Computed values

Within r²SCAN+rVV10, with faces that a learned potential relaxed and DFT didn't, AlGeSe in R-3m is found to have a 5 nm particle formation energy from slabs optimized with a machine learning potential rather than DFT of -0.479 eV/atom.